Calculated properties

Q: What does HSE06 give for ScNiCr2O6 in R3?
A: The magnetization M is 0.30 μB/atom.

Q: What does r²SCAN+rVV10 give for monoclinic molybdenum(IV) bromide in C2/m, no. 12 (-0.8% strain applied along the [001] axis)?
A: The magnetization M is 0.20 μB/atom.